Calculated properties

r2SCAN gives La2InO2 in I4/mmm, tetragonal a shear modulus of 31 GPa and a Young's modulus of 79 GPa.